| compound | case | functional | remark | ¹⁷O NMR quadrupolar coupling parameter C_Q [MHz] |
|---|---|---|---|---|
| low-density amorphous InGaZnO₄ (5.24 g/cm³) | O atom (bonded to 1 In and 2 Ga; 3.68 Å from the defect) at interstitial H (charge -1; as H on metal; nearest metals Ga at 1.6 Å, Ga at 1.8 Å, Ga at 2.6 Å, Zn at 2.7 Å and Zn at 3.4 Å) | LAK on r²SCAN geometries | such values missed their lab check; a learned potential made the glass; usually not the lowest form at this charge | 2.92 |